Simulation summary

Compound  Symmetry  Case  Method  VBM depth below vacuum [eV]
Zn3V2O8  Cmce  (110) surface, ending in O over half a plane of O and ZnVO, from the bulk band edges  HSE06  8.8
(100) Cd4Te3S surface  Pmm2, #25  terminated by Cd2TeS over Cd2Te2, from the bulk band edges  r²SCAN+rVV10  5.4
(001) stannite CuZn2GaSe4 surface  -  terminated by a half layer of Zn over 2 Se, from the bulk band edges  r2SCAN  5.0
(14-50) La3RhO6 surface  R-3, #148  terminated by LaO2 over LaRhO2, from the bulk band edges  r2SCAN  3.6